Simulation summary

1. monoclinic TiNiCu2O4 (P2/m): r2SCAN+U volumetric mass density 5.51 g/cm^3, E_hull (compound itself excluded from the hull) 11 meV per atom; vs experimental value: TiNiCu2O4 (CuFeO2 type, R-3m): density 5.48 g/cm³ (X-ray density)
2. trigonal AmCmO3 (P3m1): DFT-r2SCAN volumetric mass density 11.99 g/cm^3, E_hull (compound itself excluded from the hull) 16 meV per atom, E_coh 6.26 eV per atom